DFT results

With LAK ΔSCF on r2SCAN geometries, we obtain for the nearest metal to an H on metal at an O vacancy holding one H (charge -1; with two electrons trapped on metals) in amorphous In-Ga-Zn oxide (In:Ga:Zn = 1:1:2) (remark: not checked against measurements; a learned potential made the glass; most sites may ionize in a larger cell; some sites include a lasting rearrangement of the glass; most sites are probably less stable than at charge +1) a 1σ spread of the Ga 2p core-level binding-energy shift over 5 sites where that atom is Ga of 0.25 eV. With ωB97M-V//ωB97X-D3(BJ), we obtain for gaseous Y(NH2) (name: amidoyttrium) a spin multiplicity of the lowest electronic state of 1. With HSE06 on r2SCAN geometries, we obtain for amorphous Al₂O₃ with one added Sc atom (charge +3, mean over cells) (remark: not checked against measurements; a learned potential made the glass; a lower path may be missing) an effective migration barrier over 10 Å, measured from the lowest site of 3.99 eV. With HSE, we obtain for an arsenic-for-aluminum substitution (As_Al) in AlN (charge +1, spin 1/2, about Cs symmetry, nucleus: N with 3 Al at 1.90 to 1.94 Å and 1 As at 1.94 Å, 3.32 Å from the atom with the most spin, mean of 2 alike) (remark: this charge is never the stable one) a l = 1 component of the spin population in the atom's PAW sphere of 0.098 electrons. With binary-encounter-Bethe (BEB) theory on Hartree-Fock orbitals with an ωB97M-V threshold, we obtain for gaseous CuH2 (name: copper dihydride) (remark: not checked against measurements; its ionization threshold is unsure; Hartree-Fock's electronic state may differ from DFT's) a total electron-impact ionization cross section at 70 eV of 4.00 Å², a total electron-impact ionization cross section at 100 eV of 3.92 Å², a total electron-impact ionization cross section at 200 eV of 3.32 Å², a total electron-impact ionization cross section at 500 eV of 2.20 Å² and a total electron-impact ionization cross section at 1000 eV of 1.43 Å². Calculations on the (5 5 2̄) face of W (Im3̄m) (unreconstructed, vicinal to (110)) with RPBE on rescaled PBEsol geometries (remark: not checked against measurements) yield a surface formation energy of 3.38 J/m². With r²SCAN, we obtain for an In atom (bonded to 6 O; 3.67 Å from the defect) at interstitial H (charge +1; as a hydroxyl; nearest metals Zn at 2.4 Å, Zn at 2.4 Å, Ga at 2.7 Å, In at 2.9 Å and Zn at 3.4 Å) in amorphous InGaZnO4 of low density (4.75 g/cm³) (remark: such values missed their lab check, which had only other elements; a learned potential made the glass) a ¹¹⁵In NQCC (C_Q) of -252 MHz and an asymmetry parameter of the nuclear quadrupole interaction of 0.64. Calculations on β-Si3N4(0001) with 6.0 NH2 and 6.0 NH per nm², after replacing 6.0 NH2 per nm² by Br (1.50 nm² cell) with HSE06//r2SCAN+rVV10 yield a change in vacuum level on surface modification, aligned to the potential in the slab interior of 2.25 eV. With ωB97M-V/C-PCM//B3LYP-D4, we obtain for the aqueous cleavage of the Si-O bond of SiF3-OH by OH⁻ (3 further explicit waters, etchant at 1 mol/L, associative path) (remark: this method missed its lab check) an Int3 adduct free energy vs. free reactants (25 °C) of -46.1 kJ mol⁻¹, a G(TS4) − G(separated reactants) for Si-O cleavage at 25 °C of -46.3 kJ mol⁻¹ and a Gibbs free energy of the product complex relative to the separated reactants at 25 °C of -83.1 kJ mol⁻¹. Calculations on the first intermediate in the aqueous cleavage of the B-O bond of B(OH)2-OPO(OH)2 (a cluster model of borophosphosilicate glass) by water (3 further explicit waters, in pure water, associative path; at this point: adduct) with ωB97M-V/SMD//B3LYP-D4 yield a Wiberg bond index of the B–O bond to the leaving group of 0.73, an IAO net charge q(B) of the central atom of 0.92 e and an IAO charge q(O) of the leaving atom of -0.86 e. Calculations on the reaction C-H* + MoO2Cl2 → C-MoO2Cl* + HCl (ligand exchange on a hydrogen-ended surface) on diamond(111), with one H on each top C atom (0.88 nm² cell) with HSE06-D3(BJ)//r2SCAN+rVV10 with a ωB97M-V cluster correction (remark: not checked against measurements) yield a relative energy of the transition state (zero = separated reactants) of 3.48 eV and a reverse barrier height with respect to the products in their adsorbed state of 2.35 eV. With PBEsol on r2SCAN geometries, we obtain for As on Ir's site at the top of the slip by 1/6[11-2] on (111) in Ir (Fm-3m) (remark: not checked against measurements) an E_seg at the site nearest the fault plane, negative for binding of -0.428 eV. Calculations on a CoAl(001)/BaTiO₃(001)/CoAl(001) capacitor (P4mm film, Co-terminated electrodes) under short-circuit boundary conditions (16 cation planes thick, ending in TiO2 below and BaO above, CsCl-type CoAl strained to fit the film, abrupt single-domain model, polarized away from the top interface) with spin-polarized r2SCAN+rVV10 on geometries relaxed without spin (remark: the same calculation in HSE06 missed its lab check; sensitive to spin; carriers spilled into the film in r2SCAN+rVV10, so barriers and fields reflect a pinned band edge, not the interface) yield an electron barrier Φ_e at the interface with negative bound polarization charge of 0.14 eV, an electron injection barrier at the electrode to which the polarization points of -0.01 eV, a hole barrier height for polarization directed away from the interface of 2.07 eV and a hole injection barrier at the electrode to which the polarization points of 2.22 eV. Calculations on the gas-phase dissociative ionization e⁻ + SnHMe2 → SnHMe + CH3⁺ + 2 e⁻ with B2GP-PLYP-D3(BJ)//ωB97X-D3(BJ) (remark: not checked against measurements) yield a thermochemical threshold at 0 K of 11.42 eV. Calculations on the Ti + Cd system (two neutral atoms in free space) (lowest electronic state found, head-on collision, by centre-of-mass energy) with scalar-relativistic LDA (remark: not checked against measurements) yield a distance of closest approach r_0 at E = 1000 eV of 0.601 Å and a distance of closest approach r_0 at E = 3000 eV of 0.4146 Å. Calculations on the reaction O-H* + AlCl3 → O-AlCl2* + HCl at a full inhibitor layer of (dimethylamino)trimethylsilane (bound by SiMe3(NMe2) + H* → SiC3H9* + C2H7N; 0.7 per nm²) on methylated a-SiO₂ (SiOCH model) with 2.8 Si-CH₃ and 1.4 OH per nm² (1.45 nm² cell, gas at 10 Pa) with transition-state theory on optB88-vdW//r2SCAN+rVV10 (remark: not checked against measurements; from a constrained structure, not a true saddle; one patch of a glass that a learned potential made; the slab may have a lower form; with estimated vibrations) yield a log10 of the forward rate constant from the adsorbed state (s⁻¹) at 250 °C of -2.7. With HSE, we obtain for B migration by the vacancy mechanism in hexagonal La2O3 (P-3m1) (path: the lowest for long-range travel within one plane, on La's site, paired with a vacancy of La, charge -3) (remark: not checked against measurements) an E_mig of 1.57 eV. Calculations on oxygen vacancy near the interface of silicon (001) with HfO₂ (1.1 Å into the amorphous HfO2 from interface 1, the upper (001) face of Si against HfO2, total charge +1, reaction: H in the O vacancy → the vacancy + H on a nearby anion) with HSE06 + transition-state theory with a kT/h prefactor (remark: one path at one site in one model; the products have a lower arrangement; not checked against measurements) yield a log10(k_rev/s⁻¹) with zero-point energy correction at 125 °C of 0.1 and a log10(k_rev/s⁻¹) with zero-point energy correction at 400 °C of 5.6. Calculations on a freestanding HfO₂ membrane with (101) faces and 8 cation layers, derived from the polar oIII polymorph (Pca2_1) (polar axis c, bare) with r2SCAN+rVV10 (remark: not checked against measurements) yield a parent bulk phase energy with the monoclinic (P21/c) bulk set to zero of 44.8 meV per cation. Calculations on CH₂CHCH on Si-terminated RhSi(011) in the MnP structure, indexed with b < a < c with optB88-vdW//rev-vdW-DF2 (remark: the same calculation in rev-vdW-DF2 missed its lab check) yield a formation energy referenced to gas-phase CH₄ and H₂ of 2.53 eV. With ωB97M-V//ωB97X-D3(BJ), we obtain for the gas-phase dissociation Et2S2⁺ → CH3CH2SS + C2H5⁺ (parent molecule: diethyl disulfide) (remark: not checked against measurements) a dissociation energy D_0 of 2.65 eV. With r²SCAN, we obtain for bulk ZnO (P63mc) in which hafnium occupies 6.25% of the zinc positions (impurity density 2.6×10²¹ cm⁻³) (periodic array of neutral dopants, at the undoped r2SCAN lattice, no spin-orbit coupling) (remark: not checked against measurements) a number of free electrons donated by each dopant atom of 2. With one-shot HSE06 on r2SCAN+rVV10 orbitals and geometries, we obtain for a free-standing (100) film of 6 cation layers cut from polar orthorhombic (Pca21) Hf0.5Zr0.5O2 (polar axis c, Hf and Zr in alternate planes, with 2 × (O replaced by 2 F) on each face per 26 Å² cell) (remark: not checked against measurements) a surface formation energy (mean of both faces, relative to the crystal and free HF and H2O at 0 K) of -1.09 J/m², a relative energy ΔE with the bulk m-phase (P21/c) and isolated HF and H₂O at 0 K as reference states of -222.5 meV per cation, a parent bulk phase energy with the monoclinic (P21/c) bulk set to zero of 66.1 meV per cation, a substitution energy per O replaced with 2 F, relative to the clean slab, with HF as reactant and H₂O as by-product (negative if exothermic) of -2.021 eV and an ionization potential change ΔI compared with the bare slab (bulk valence band top to vacuum level, both faces averaged) of 1.52 eV. Calculations on an O atom (bonded to 1 In and 2 Ga; 3.41 Å from the defect) at interstitial H (charge -1; as a hydroxyl; nearest metals Ga at 2.5 Å, Ga at 2.6 Å, Zn at 2.6 Å, In at 2.8 Å and Ga at 2.8 Å) in In-Ga-Zn oxide (amorphous, 1:2:1 metal atomic ratio) with LAK on r2SCAN geometries (remark: such values missed their lab check; a learned potential made the glass; it may ionize in a larger cell; metals trap two of the electrons, and in HSE06 such forms are almost never as stable as charge +1) yield a ¹⁷O quadrupole coupling C_Q (eQV_zz/h) of -3.81 MHz.